First-principles data

r2SCAN meta-GGA gives the (010) surface of Hf3AlN (Cmcm) a surface energy of 2.26 J/m².
r2SCAN meta-GGA predicts that a hexagonal LaNiSb(11-24) slab (P63/mmc) (NSP calculation) has a surface energy of 0.92 J/m².
r²SCAN+rVV10 gives a tetragonal Sc2OsAl(103) slab (P4/mmm) a surface energy of 2.01 J/m².
r2SCAN meta-GGA gives the (112) surface of ErPt2Si2 (I4/mmm) a surface energy of 1.39 J/m².
r2SCAN meta-GGA predicts that a hexagonal SrLa4Si3O13(21-30) slab (P63) has a surface energy of 1.38 J/m².
r2SCAN meta-GGA gives an orthorhombic TaVCo(011) slab (Amm2) a surface energy of 2.88 J/m².
r²SCAN+rVV10 predicts that an orthorhombic Ca2NbO4(121) slab (Pbam) (remark: may be polar) has a surface energy of 1.20 J/m².
r²SCAN+rVV10 gives an orthorhombic Cs2Zn3S4(112) slab (Ibam) a surface energy of 0.49 J/m².
r2SCAN meta-GGA gives a tetragonal Ta2CN(110) slab (P4/mmm) a surface energy of 1.38 J/m².
r2SCAN meta-GGA predicts that an orthorhombic Zr3ZnGa3(021) slab (Cmcm) has a surface energy of 1.83 J/m².
r2SCAN meta-GGA gives the (110) surface of TiOsSi (Ima2) a surface energy of 2.58 J/m².
DFT (PBEsol) predicts that a triclinic Sr3AuZr4(AsO4)8(111) slab (P1) has a surface energy of 0.43 J/m².
r2SCAN meta-GGA predicts that a monoclinic SrSiP2(001) slab (C2/c) has a surface energy of 0.76 J/m².
r²SCAN+rVV10 predicts that a cubic ordered Mg0.75Cd0.25S(210) slab (P-43m) has a surface energy of 0.96 J/m².
r²SCAN+rVV10 gives a tetragonal TiTaSe(001) slab (P4/nmm) a surface energy of 0.25 J/m².
r2SCAN meta-GGA predicts that the (411) surface of Ti4Ni4Ge7 (I4/mmm) (no spin) has a surface energy of 1.57 J/m².
r2SCAN meta-GGA gives an orthorhombic ZrPdSn(100) slab (Pnma) (remark: perhaps lowered by a distortion) a surface energy of 1.57 J/m².
r2SCAN meta-GGA gives an orthorhombic CaPdSb(100) slab (Pnma) a surface energy of 0.89 J/m².
r2SCAN meta-GGA gives a monoclinic Dy2Ta3Ge4(001) slab (P21/c) a surface energy of 1.95 J/m².
r2SCAN meta-GGA predicts that a monoclinic Cu2ZnGeSeS3(010) slab (Cm) has a surface energy of 0.55 J/m².
r²SCAN+rVV10 gives a hexagonal ordered W0.75Mo0.25Se2(0001) slab (P-6m2) a surface energy of 0.20 J/m².
r2SCAN meta-GGA gives a tetragonal Sm2ErGa2(110) slab (P4/mbm) a surface energy of 1.39 J/m².
r2SCAN meta-GGA predicts that a tetragonal CuAlSnSe4(102) slab (I-4) (remark: may be polar) has a surface energy of 0.54 J/m².
r²SCAN+U gives a monoclinic Sr2MnSn2O8(100) slab (C2/m) a surface energy of 0.86 J/m².
DFT (PBEsol) predicts that a hexagonal ordered Hf0.25Ti0.75(30-31) slab (P63/mmc) has a surface energy of 2.10 J/m².
r2SCAN meta-GGA predicts that a rhombohedral Ba7Sr8PrO16(10-17) slab (R-3m) has a surface energy of 0.61 J/m².
r2SCAN meta-GGA gives a cubic GdPt4In(311) slab (F-43m) a surface energy of 1.46 J/m².
r²SCAN+rVV10 gives the (010) surface of HgIBr (Cmc21) a surface energy of 0.24 J/m².
r2SCAN meta-GGA predicts that an orthorhombic Hf2CuN(130) slab (Cmcm) has a surface energy of 1.96 J/m².
r2SCAN meta-GGA predicts that an orthorhombic Lu2S3(100) slab (Fddd) has a surface energy of 0.59 J/m².
r²SCAN+U+rVV10 gives an orthorhombic GdV2O4(111) slab (Fddd) (remark: may be polar) a surface energy of 1.72 J/m².
r2SCAN meta-GGA gives a monoclinic Pb2O3(10-2) slab (P21/c) a surface energy of 0.48 J/m².